First-principles data

Compound  Space group  Method  Result
ZnPd3O6  Cmmm  r2SCAN  electron effective mass me* along the b direction 0.43 m_e; electron effective mass along the a axis 0.71 m_e; electron m* (∥ c) 1.3 m_e
LaTiSiO5  C2/c  r2SCAN+U  me* (4° from [001]) 0.89 m_e; conduction-band effective mass 4° off the bc-plane normal 4.8 m_e; electron effective mass me* along the b direction 8.8 m_e
Sr10Cu5W4MoO30  I4/m  r2SCAN  effective mass of electrons in the (001) plane 1.0 m_e
RbTl2UCl8  P2/m  r2SCAN+rVV10  me* (9° from [001]) 10 m_e; conduction-band effective mass 9° off the bc-plane normal 15 m_e
InRuSbO6  P42nm  r2SCAN  effective mass of electrons in the (001) plane 2.8 m_e; electron m* (∥ c) 33 m_e
YNbO4  C2/m  r2SCAN  electron effective mass me* along the b direction 0.81 m_e; electron m* at 19° relative to [101] 1.5 m_e; electron m* at 17° relative to [10−1] 2.8 m_e
NaCe5S8  I-4  r2SCAN  effective mass of electrons in the (001) plane 19 m_e; electron m* (∥ c) 21 m_e
WMoTeSe3  P3m1  r2SCAN+rVV10  effective mass of electrons in the (001) plane 0.52 m_e
Rb3LaAc2O6  C2/m  r2SCAN  me* (16° from [001]) 0.55 m_e; effective mass of electrons in the plane perpendicular to that direction 0.53 m_e
NaGa3Te5  R32  r2SCAN+rVV10  effective mass of electrons in the (001) plane 0.89 m_e; electron m* (∥ c) 1.7 m_e
Na2NiPdF8  Cmmm  r2SCAN+U  electron m* (∥ c) 3.0 m_e; electron effective mass me* along the b direction 25 m_e
Ba2CaCu3F14  C2/c  r2SCAN  electron effective mass me* along the b direction 5.8 m_e